DFT results

- amorphous Nb2O5, one triplet O2 molecule: r2SCAN+rVV10 (remark: not checked against measurements; a learned potential made the glass; the search can miss sites where the gas takes an electron or reacts; in some cells counted from a lower form of the glass) ΔE_sol (free gas → lowest-energy site, negative if exothermic, median over 5 cells) -0.16 eV, ZPE-corrected solution energy at the most stable site (relative to the free gas, negative if bound, median of 5 cells) -0.12 eV